Rb2SnO2 (P2_12_12_1) by GGA-PBE -> net moment 0.00 μB per atom
TlPO4 (Cmcm) by r2SCAN+rVV10 -> net moment 0.00 μB per atom
NdOs2P2 (I4/mmm) by r²SCAN -> bulk modulus 123 GPa
MnPdC (R3m) by r²SCAN -> net moment 0.00 μB per atom